Crystal, Space group, Theory, Elastic shear modulus [GPa], Young's modulus (Y) [GPa]
SrIn2P2, P63/mmc, r2SCAN+rVV10, 38, 94